With r²SCAN+U, we obtain for FeO5RuSc in C2/m a computed smallest valence-to-conduction band separation at the same k-point of 0.85 eV.
With a fit to the RPA's screening (on r²SCAN's bands), we obtain for MgO3Si in C2/m an inverse screening length of 1.48 Å⁻¹.
Calculations on a (101)-oriented CeNa2O3 surface in C2/c with DFT-r2SCAN yield a surface energy γ of 0.61 J/m2.
With DFT-r2SCAN, we obtain for a (103)-oriented BeCoW surface in Imma a surface energy γ of 3.39 J/m2.
With DFT-r2SCAN, we obtain for the (310) surface of Sc2FeRh in Fm-3m a work function of 3.26 eV.
With r²SCAN+rVV10, we obtain for Bi2O5Ru in C2/c a total magnetic moment per atom of 0.00 μB/atom.
With DFT-r2SCAN, we obtain for MoSi2Ti in P2_1/m a theoretical density of 5.78 g/cm^3, an energy above the convex hull of competing phases of 128 meV per atom, a cohesive energy per atom of 5.43 eV per atom and a total density of states (TDOS) at E_F of 0.49 per eV per atom.
Calculations on YCu2Si in P63/mmc with DFT-r2SCAN yield a total magnetic moment per atom of 0.00 μB/atom.
Calculations on O2Po in Fm-3m with DFT-r2SCAN yield an enthalpy of formation of -1.02 eV per atom. As measured, it has a formation enthalpy of -60 kcal/mol (298 K).
With DFT-r2SCAN, we obtain for O6RaSnW in P2_1/m an enthalpy of formation of -2.41 eV per atom.
With r²SCAN+rVV10, we obtain for Mn2Sb4Zn3 in Cm a maximum atomic magnetic moment μ_max of 4.22 μ_B and an absolute value of the spin polarization at E_F of 7 %.
With DFT-r2SCAN, we obtain for As2O2Sr5 in Pbam a total magnetic moment per atom of 0.00 μB/atom.